DFT results

Formula; Space group; System; Theory; Remark; Result
rhodium interstitial in amorphous TiB2; -; initially placed in the largest voids and relaxed, averaged over sites; r2SCAN; a learned potential made the glass; "Rh Bader charge in the transition state for the lowest-barrier migration hop -0.51 e; volume enclosed by the zero-flux surfaces around Rh at the lowest-barrier hop's saddle point 16.6 Å^3; magnetic moment of Rh at the easiest hop's saddle 0.0 Bohr magnetons; shortest interatomic distance to Rh at the saddle point of the minimum-barrier jump 2.05 Å"
gas-phase fragmentation of the GaBr3(CO)⁻ anion to Br⁻ and neutral GaBr2(CO); -; -; ωB97M-V//ωB97X-D3(BJ); not checked against measurements; D(0 K) 2.16 eV
Al_W in a-WN; -; average over sites; RPBE on r2SCAN geometries; "not checked against measurements; a learned potential made the glass; only 2 sites gave a value; sites were chosen for an easy hop of the host's atom"; migration energy for exchange with a neighbouring W vacancy 0.38 eV
Gd,Sc-codoped polar orthorhombic (Pca2_1) HfO2 with Gd on 6.25% and Sc on 6.25% of the cation sites and compensating vacancies on 3.12% of the O sites; -; stress-free, single Hf28Gd2Sc2O62 special quasirandom structure, collective polarization reversal through the Pbcm intermediate with oxygen crossing the cation planes; LDA; not checked against measurements; "polarization reversal barrier 158.5 meV per formula unit; E_reversed − E_initial (dopants fixed in place) -2.6 meV per formula unit; Ps along c (ΔP/2) 69.5 μC/cm2"
CF4 adsorbed on W(110); -; -; detailed balance with unit sticking on rev-vdW-DF2; this method missed its lab check on binding energies; "common logarithm of the desorption rate coefficient k_des in s⁻¹ at 200 °C 13.5; common logarithm of the desorption rate coefficient k_des in s⁻¹ at 300 °C 13.6; common logarithm of the desorption rate coefficient k_des in s⁻¹ at 400 °C 13.6"
amorphous Ta2O5 with 4.7 OH per nm²; -; "reaction O-H* + MoO2Cl2 → O-MoO2Cl* + HCl at a full inhibitor layer of (dimethylamino)trimethylsilane (bound by SiMe3(NMe2) + H* → SiC3H9* + C2H7N; 3.9 per nm²), 1.27 nm² cell"; r2SCAN+rVV10; "not checked against measurements; from a constrained structure, not a true saddle; one patch of a glass that a learned potential made; the constraint may raise the top; the slab has a lower form; the true top may be higher"; "apparent activation energy relative to the separated reactants 2.05 eV; reaction barrier from the adsorbed state 2.45 eV; ΔETS = ETS(with inhibitor) − ETS(without inhibitor), best site on each surface 3.30 eV"
tetragonal (P42/nmc) ZrO2 doped with 6.25 at.% Ce (cation basis); -; film constrained in plane to the (111) net of the polar phase, biaxially strained by +2%, own lowest-energy orientation, alloy modeled by one Zr30Ce2O64 SQS; r2SCAN; "the same calculation in r2SCAN+rVV10 missed its lab check; the tetragonal cell is distorted, and is tetragonal only on average; linear only in small fields"; "average clamped static dielectric constant 64.9; static permittivity normal to the film at fixed strain, with its fourfold axis at about 55° to the film's normal 50.9; ε_min^S (static, smallest principal value) 20.4; middle principal static relative permittivity at fixed strain 52.2; largest principal static dielectric constant at fixed strain 122.2"
a-Si3N4 slab carrying 4.3 F and 4.3 NH per nm² of surface; -; "etch step F2(g) → F (on a further H) + F (on a further N), with the surface's N-H parted, which frees HF (the first reaction of F2 near the Si-N back bond of (*N)SiF3; once the site has reacted with 2 HF), at a site with one Si that starts bonded to F at 1.57, F at 1.58, F at 1.58 and N at 1.67 Å, 1.16 nm² cell"; rev-vdW-DF2//r2SCAN+rVV10; "not checked against measurements; one patch of a glass that a learned potential made; one site of one small amorphous model; the surface is metastable, as it has a lower form"; ΔE_ads prior to reaction (< 0 when bound) -0.09 eV
aqueous Ga–N oxidation reaction between H2O2 and the GaCl2(H2O)–NH2 molecular cluster model of GaN; -; reactants plus 3 explicit H2O, etchant conc. 1 M, multistep oxidative route; LC-ωPBE-D3(BJ)/SMD//B3LYP-D4; "this method missed its lab check; the change with temperature is unreliable; the metal has fewer neighbors than in many solids, so may react far more easily than its film; the metal may hold too few waters; ωB97M-V's barriers on metals are below measured ones"; log10 of the pseudo-first-order Eyring rate constant per bond in s⁻¹ at 80 °C and 1 mol/L etchant -17.4
Ni on Se's site in free-standing monolayer 2H-MoSe2; -; -; rev-vdW-DF2; -; q at EF = E_VBM + Eg/2 0.00 e
gas-phase reaction ScF3 → ScF2 + F; -; -; CCSD(T)//PBE0-D3(BJ); not checked against measurements; reaction enthalpy for bond cleavage at 298 K 666.4 kJ mol⁻¹
gaseous MoF2(NH2)⁻; -; triplet, anion of: amidodifluoromolybdenum; PBE0-D3(BJ)//ωB97X-D3(BJ); a ground state's spin is unsure; electronic energy difference E(quintet) − E(triplet) -0.01 eV
the gas-phase ion-pair formation e⁻ + CuCl(vtms) → CuCl⁻ + SiMe3(vinyl)⁺ + e⁻; -; vtms: vinyltrimethylsilane; r2SCAN-D4//ωB97X-D3(BJ); not checked against measurements; minimum energy thermochemically required for the reaction at 0 K 9.43 eV
4H-SiC; -; Cl_{C}–H_{i} complex, 4H host, defect with charge 0 and Cs point-group symmetry; RPBE at r2SCAN's lattice; -; H–Si bond length at the defect 1.500 Å
gas-phase dissociative electron attachment e⁻ + SiH3(tBu) → SiH3⁻ + tBu; -; -; ωB97M-V//ωB97X-D3(BJ); not checked against measurements; minimum energy thermochemically required for the reaction at 0 K 1.93 eV
CF on unpassivated, bare Rh(111); -; molecular adsorbate, areal density 1.01 nm⁻²; r2SCAN+rVV10; -; "shortest C_ads–Rh_surf bond distance 1.96 Å; largest change in C-F bond length on adsorption 0.045 Å"
Al3Lu; Pm-3m; stoichiometric crystal; r2SCAN + transition-state theory with r2SCAN vibrations; "this method missed its lab check on diffusion in compounds; a lower path may exist"; "activation energy for net-transport (non-tracer) diffusion of whole formula units at 300 °C 4.38 eV; common logarithm of the net-transport formula-unit diffusivity (not a tracer diffusivity) in cm²/s at 100 °C -55.7; common logarithm of the net-transport formula-unit diffusivity (not a tracer diffusivity) in cm²/s at 300 °C -35.1; common logarithm of the net-transport formula-unit diffusivity (not a tracer diffusivity) in cm²/s at 400 °C -29.4; D0(formula unit), net transport, not tracer 3000 cm²/s; ΔV* for diffusion of whole formula units (net transport, not tracer) 0.90 atomic volumes"
amorphous In-Ga oxide (In:Ga = 3:1); -; "O atom (bonded to 4 In; 3.52 Å from the defect) at an O vacancy holding two H (charge 0; as two H on metals; the missing O was bonded to 3 In; nearest metals In at 1.9 Å, In at 2.1 Å, In at 2.1 Å, In at 3.7 Å and In at 3.7 Å)"; r2SCAN; "such values missed their lab check; a learned potential made the glass"; "C_Q (e²qQ/h) of ¹⁷O 1.48 MHz; quadrupolar asymmetry parameter ηQ 0.35"
gas-phase reaction Hf(SH)4 → Hf(SH)3 + SH; -; -; ωB97M(2)//PBE0-D3(BJ); not checked against measurements; reaction enthalpy for bond cleavage at 298 K 401.3 kJ mol⁻¹
Al3Zr; Pm-3m, No. 221; V_{Al}; RPBE + transition-state theory with r2SCAN vibrations; the same calculation in r2SCAN missed its lab check on diffusion in compounds; log10(D_defect / cm² s⁻¹) at 300 °C -9.7
a free-standing (001) film of 6 cation layers cut from monoclinic (P21/c) HfO2; -; with 2 NH3 taken up on each face per 26 Å² cell; LDA on r2SCAN+rVV10 geometries; not checked against measurements; "surface energy per unit area (mean of both faces, relative to the crystal and free NH3 at 0 K) 0.03 J m-2; energy with respect to the bulk monoclinic (P21/c) phase and isolated NH3 at 0 K 9.3 meV per cation; total-energy change on adsorption per NH3 added to the pristine slab (negative if stabilizing) -1.608 eV"
solid Zn2(C5H15N2Si)2(Et)2 (C5H15N2Si has SMILES CN(C)[N-][Si](C)(C)C); -; molecular crystal, space group P-1, 1 formula unit per primitive cell, an ordered model of a disordered crystal; rev-vdW-DF2; -; ρ_calc 1.322 g/cc
reaction SiFI(g) + e⁻ → SiI⁺(g) + F⁻(g) + e⁻; -; -; CCSD(T)//ωB97X-D3(BJ); not checked against measurements; minimum energy thermochemically required for the reaction at 0 K 9.95 eV
otherwise H-passivated Si(001)-2×1 surface with rebonded SB steps; -; "reaction SiH2(g) → SiH2* (addition to dangling bonds; the Si atom bridges the two sites) at two neighbouring rebonded atoms at a step's foot (bare Si and bare Si), slab model with a 4.73 nm² lateral cell"; HSE06-D3(BJ)//r2SCAN+rVV10; "not checked against measurements; a structure isn't fully relaxed"; energy change on going from the separated reactants to the product -4.12 eV
decomposition of adsorbed Mo(CO)2 to adsorbed Mo(CO) and adsorbed CO on Mo(110) with 10.7 preadsorbed N atoms per nm²; -; slab area 1.12 × 10⁻¹⁴ cm² per cell; rev-vdW-DF2; "this method missed its lab check on clean surfaces' barriers; the layer has a lower arrangement that the search missed; the barrier may be too high, as the path starts above the reactants' lowest state; the surface itself rearranges; the layer rearranges into a higher form than its reference, and a lower one may exist; the clean surface's value is doubtful"; ΔETS relative to the clean surface (gas-phase reference for both) 2.42 eV
gas-phase dissociative ionization e⁻ + NbCl4(SMe) → NbCl4 + SMe⁺ + 2 e⁻; -; -; r2SCAN-D4//ωB97X-D3(BJ); not checked against measurements; minimum energy thermochemically required for the reaction at 0 K 11.28 eV
clean (11-20) face of GaN; -; reaction Al (adatom) + Ga (top layer) → Al (top layer) + Ga (adatom) (incorporation of an adatom), slab model with a 1.14 nm² lateral cell; HSE06-D3(BJ)//r2SCAN+rVV10; "not checked against measurements; includes a rearrangement of the surface"; incorporation energy (negative if favourable) -1.69 eV
A15 Mo3Os; Pm-3n, No. 223; r2SCAN-relaxed structure; LAK + Boltzmann transport with a constant mean free path; "the same calculation in r2SCAN missed its lab check; the mean Hall coefficient's sign depends on the scattering that is assumed"; "apparent carrier concentration from the magnitude of the mean Hall coefficient at 295 K 27.8 ×10²² cm⁻³; μH(295 K) per nm of mean free path 0.265 cm²/(V s)"
WCl4 adsorbed on (112)-oriented, Si-terminated tetragonal WSi2 after predeposition of 14.5 Si atoms per nm²; -; slab area 1.24 × 10⁻¹⁴ cm² per cell; rev-vdW-DF2; "the surface itself rearranges; an adsorbed state may be short-lived; the search may have missed a lower arrangement of the layer"; "smallest bond length between W of the adsorbate and Si of the surface 2.46 Å; smallest bond length between Cl of the adsorbate and Si of the surface 2.25 Å; length of the longest W-Cl bond within the adsorbed species 2.52 Å"
α-quartz SiO2; P3221; B on Si's site next to interstitial Cu, charge -1, spin 1/2, about C2 symmetry, nucleus: O with 2 Si at 1.61 to 1.62 Å, 3.39 Å from the atom with the most spin, mean of 2 alike; PBEsol on HSE06 geometries; this charge is never the stable one; "¹⁷O isotropic hyperfine coupling constant -7.34 MHz; axial component of the ¹⁷O hyperfine tensor, (A∥ − A_iso)/2 -0.72 MHz; ¹⁷O CQ -5.20 MHz; local spin population from Voronoi analysis 0.011 electrons"
Al,Gd-codoped polar orthorhombic (Pca2_1) ZrO2 with Al on 3.12% and Gd on 3.12% of the cation sites and compensating vacancies on 1.56% of the O sites; -; fully relaxed (zero stress), one Zr30AlGdO63 SQS realization, single ferroelectric domain, Voigt axes 1 ∥ long lattice vector and 3 ∥ P counted from fluorite; r2SCAN; not checked against measurements; "elastic stiffness constant C11 308 GPa; elastic stiffness constant C22 373 GPa; elastic stiffness constant C33 373 GPa; elastic stiffness constant C23 126 GPa; elastic stiffness constant C13 93 GPa; elastic stiffness constant C12 123 GPa"
the gas-phase dissociation Cu(N2)⁺ → Cu + N2⁺; -; -; ωB97M-V//ωB97X-D3(BJ); "not checked against measurements; unsure, as CCSD(T) disagrees"; D(0 K) 9.26 eV